{"compound": "Pd2Te3", "space_group": "R-3m", "system": "(0001)-oriented surface", "method": "r2SCAN+rVV10", "surface energy per unit area [J m⁻²]": 0.35}
{"compound": "C14 Fe2Sc", "system": "(0001)-oriented surface", "method": "r²SCAN", "surface energy per unit area [J m⁻²]": 2.07}
{"compound": "CuS2Br6", "space_group": "P-1", "system": "(11-3)-oriented surface", "method": "r2SCAN+rVV10", "surface energy per unit area [J m⁻²]": 0.24}
{"compound": "Na2MnTeO6", "space_group": "R3", "system": "(0001) surface", "method": "r2SCAN+U", "surface energy per unit area [J m⁻²]": 0.39}
{"compound": "cubic Al3Zr", "system": "(221)-oriented surface", "method": "r²SCAN", "surface energy per unit area [J m⁻²]": 1.39}
{"compound": "TeSe3O", "space_group": "P1", "system": "(01-1)-oriented surface", "method": "r2SCAN+rVV10", "remark": "may be polar", "surface energy per unit area [J m⁻²]": 0.31}
{"compound": "ZnCd2Se3", "space_group": "Cc", "system": "(33-1)-oriented surface", "method": "r2SCAN+rVV10", "surface energy per unit area [J m⁻²]": 0.50}
{"compound": "SnInCuSe4", "space_group": "Imma", "system": "(211)-oriented surface", "method": "r²SCAN", "remark": "perhaps lowered by a distortion", "surface energy per unit area [J m⁻²]": 0.35}
{"compound": "B27 FeB", "system": "(210)-oriented surface", "method": "r²SCAN", "surface energy per unit area [J m⁻²]": 2.16}
{"compound": "Al2S3", "space_group": "R-3m", "system": "(0001)-oriented surface", "method": "r2SCAN+rVV10", "surface energy per unit area [J m⁻²]": 0.14}
{"compound": "Sn6Te5", "space_group": "C2/m", "system": "(131)-oriented surface", "method": "r2SCAN+rVV10", "surface energy per unit area [J m⁻²]": 0.30}
{"compound": "Mo3Ta", "space_group": "Immm", "system": "(001)-oriented surface", "method": "r²SCAN", "surface energy per unit area [J m⁻²]": 3.03}
{"compound": "RhMn8", "space_group": "I4/mmm", "system": "(100)-oriented surface", "method": "r²SCAN", "surface energy per unit area [J m⁻²]": 1.76}
{"compound": "Y6Te2S", "space_group": "P21/c", "system": "(10-3) surface", "method": "r²SCAN", "surface energy per unit area [J m⁻²]": 0.89}
{"compound": "dhcp Pr", "space_group": "P63/mmc", "system": "(10-10)-oriented surface", "method": "r²SCAN", "surface energy per unit area [J m⁻²]": 0.87}
{"compound": "Sc2ZnGe2", "space_group": "P4/mbm", "system": "(100) surface", "method": "r²SCAN", "surface energy per unit area [J m⁻²]": 1.25}
{"compound": "InCa2N", "space_group": "Cmcm", "system": "(021)-oriented surface", "method": "r²SCAN", "surface energy per unit area [J m⁻²]": 0.79}
{"compound": "Y2TeS2", "space_group": "P-3m1", "system": "(01-13)-oriented surface", "method": "r2SCAN+rVV10", "surface energy per unit area [J m⁻²]": 0.73}
{"compound": "InBaAs", "space_group": "Pnma", "system": "(001)-oriented surface", "method": "r2SCAN+rVV10", "surface energy per unit area [J m⁻²]": 0.65}
{"compound": "Bi4AlIn3", "space_group": "P-43m", "system": "(210)-oriented surface", "method": "r2SCAN+rVV10", "surface energy per unit area [J m⁻²]": 0.55}
{"compound": "Al2Co3Fe", "space_group": "P-3m1", "system": "(10-10)-oriented surface", "method": "r2SCAN+rVV10", "surface energy per unit area [J m⁻²]": 2.92}
{"compound": "MoFeCa2O6", "space_group": "P21/c", "system": "(010)-oriented surface", "method": "r²SCAN", "surface energy per unit area [J m⁻²]": 1.02}
{"compound": "Ni2Gd5Sb", "space_group": "I4/mcm", "system": "(001)-oriented surface", "method": "r2SCAN+rVV10", "surface energy per unit area [J m⁻²]": 0.98}
{"compound": "GaCo3Fe2", "space_group": "P-3m1", "system": "(0001)-oriented surface", "method": "r²SCAN", "surface energy per unit area [J m⁻²]": 2.63}